Calculated properties

monolayer WSe2 capped with one MoSSe layer (S-Mo-Se, Se facing up) in AbA BaB stacking order, sites lettered from the bottom, anions in capitals, strained to a common lattice; optB86b-vdW (remark: not checked against measurements); potential step ΔV (upper minus lower vacuum) 607.0 mV; interlayer shear mode frequency in the rigid-layer approximation 17.4 1/cm; interlayer breathing frequency ω_LB in the rigid-layer model 30.7 1/cm
bilayer of WSSe (S-W-Se from the bottom) on MoSSe (Se-Mo-S from the bottom) in AbA AbA stacking, sites lettered from the bottom, anions in capitals, strained to a common lattice; optB86b-vdW (remark: not checked against measurements); potential step ΔV (upper minus lower vacuum) -3.9 mV